DFT results

Zn2BaO3 (#36) by r²SCAN, with faces that a learned potential relaxed and DFT didn't -> E_f (5 nm NP, from slabs relaxed by MLIP, not DFT) -1.928 eV/atom
Ni15FeSb4 (#11) by r²SCAN, with faces that a learned potential relaxed and DFT didn't -> E_f (5 nm NP, from slabs relaxed by MLIP, not DFT) 0.095 eV/atom
Zr3HfC2 (#164) by r²SCAN, with faces that a learned potential relaxed and DFT didn't -> E_f (5 nm NP, from slabs relaxed by MLIP, not DFT) -0.398 eV/atom
W3B2 (P4/mbm) by r²SCAN, with faces that a learned potential relaxed and DFT didn't -> E_f (5 nm NP, from slabs relaxed by MLIP, not DFT) 0.023 eV/atom
Al3Hf5N (#193) by r²SCAN, with faces that a learned potential relaxed and DFT didn't -> E_f (5 nm NP, from slabs relaxed by MLIP, not DFT) -0.453 eV/atom
RuLa4 (#141) by r²SCAN+rVV10, with faces that a learned potential relaxed and DFT didn't -> E_f (5 nm NP, from slabs relaxed by MLIP, not DFT) 0.023 eV/atom
Cu14Tl5Se10 (#12) by r²SCAN+rVV10, with faces that a learned potential relaxed and DFT didn't -> E_f (5 nm NP, from slabs relaxed by MLIP, not DFT) -0.177 eV/atom
KNaZnP2O7 (P21/c) by r²SCAN, with faces that a learned potential relaxed and DFT didn't -> E_f (5 nm NP, from slabs relaxed by MLIP, not DFT) -2.292 eV/atom
K6OTe2 (#164) by r²SCAN+rVV10, with faces that a learned potential relaxed and DFT didn't -> E_f (5 nm NP, from slabs relaxed by MLIP, not DFT) -1.158 eV/atom
B20 cobalt monogermanide (#198) by r²SCAN, with faces that a learned potential relaxed and DFT didn't -> E_f (5 nm NP, from slabs relaxed by MLIP, not DFT) 0.141 eV/atom
AlGa2Hf2 (#43) by r²SCAN, with faces that a learned potential relaxed and DFT didn't -> E_f (5 nm NP, from slabs relaxed by MLIP, not DFT) -0.300 eV/atom
AlSrSiN3 (#9) by r²SCAN+rVV10, with faces that a learned potential relaxed and DFT didn't -> E_f (5 nm NP, from slabs relaxed by MLIP, not DFT) -1.329 eV/atom
HgCu2GeTe2Se2 (#5) by r²SCAN+rVV10, with faces that a learned potential relaxed and DFT didn't -> E_f (5 nm NP, from slabs relaxed by MLIP, not DFT) -0.098 eV/atom
Ca5In3 (I4/mcm) by r²SCAN, with faces that a learned potential relaxed and DFT didn't -> E_f (5 nm NP, from slabs relaxed by MLIP, not DFT) -0.291 eV/atom
Ruddlesden-Popper Fe2Sr3O7 by r²SCAN, with faces that a learned potential relaxed and DFT didn't -> E_f (5 nm NP, from slabs relaxed by MLIP, not DFT) -2.327 eV/atom
Pd2Se3 (#59) by r²SCAN, with faces that a learned potential relaxed and DFT didn't -> E_f (5 nm NP, from slabs relaxed by MLIP, not DFT) -0.234 eV/atom
β-barium hexafluorozirconate by r²SCAN, with faces that a learned potential relaxed and DFT didn't -> E_f (5 nm NP, from slabs relaxed by MLIP, not DFT) -4.104 eV/atom
Bi2Sr3O (#63) by r²SCAN+rVV10, with faces that a learned potential relaxed and DFT didn't -> E_f (5 nm NP, from slabs relaxed by MLIP, not DFT) -1.518 eV/atom
Sc3HfO6 (P21/m) by r²SCAN, with faces that a learned potential relaxed and DFT didn't -> E_f (5 nm NP, from slabs relaxed by MLIP, not DFT) -3.516 eV/atom
calcium metaborate (#60) by r²SCAN, with faces that a learned potential relaxed and DFT didn't -> E_f (5 nm NP, from slabs relaxed by MLIP, not DFT) -2.840 eV/atom
TlSbTe2 (R-3m), face: (0 0 1) by r²SCAN+rVV10, with faces that a learned potential relaxed and DFT didn't -> E_f (5 nm NP, from slabs relaxed by MLIP, not DFT) -0.150 eV/atom
Sn4TiO10 (#2) by r²SCAN, with faces that a learned potential relaxed and DFT didn't -> E_f (5 nm NP, from slabs relaxed by MLIP, not DFT) -1.990 eV/atom
Sc7SbSe5 (#63) by r²SCAN+rVV10, with faces that a learned potential relaxed and DFT didn't -> E_f (5 nm NP, from slabs relaxed by MLIP, not DFT) -1.445 eV/atom
Al4Nb2Sc (#139) by r²SCAN, with faces that a learned potential relaxed and DFT didn't -> E_f (5 nm NP, from slabs relaxed by MLIP, not DFT) -0.152 eV/atom
NbPrSrBaO6 (#2) by r²SCAN+rVV10, with faces that a learned potential relaxed and DFT didn't -> E_f (5 nm NP, from slabs relaxed by MLIP, not DFT) -3.174 eV/atom
SnTiSc (#129) by r²SCAN, with faces that a learned potential relaxed and DFT didn't -> E_f (5 nm NP, from slabs relaxed by MLIP, not DFT) -0.334 eV/atom
Ba3CoO5 (I4/mcm), face: (0 0 1) by r²SCAN, with faces that a learned potential relaxed and DFT didn't -> E_f (5 nm NP, from slabs relaxed by MLIP, not DFT) -2.289 eV/atom
CdCu2O4 (#88) by r²SCAN+U, with faces that a learned potential relaxed and DFT didn't -> E_f (5 nm NP, from slabs relaxed by MLIP, not DFT) -0.722 eV/atom
Zn3Te2Se (#9) by r²SCAN+rVV10, with faces that a learned potential relaxed and DFT didn't -> E_f (5 nm NP, from slabs relaxed by MLIP, not DFT) -0.517 eV/atom
Ni5La9O19 (#42) by r²SCAN, with faces that a learned potential relaxed and DFT didn't -> E_f (5 nm NP, from slabs relaxed by MLIP, not DFT) -2.700 eV/atom
α-manganese molybdate by r²SCAN+U, with faces that a learned potential relaxed and DFT didn't -> E_f (5 nm NP, from slabs relaxed by MLIP, not DFT) -1.997 eV/atom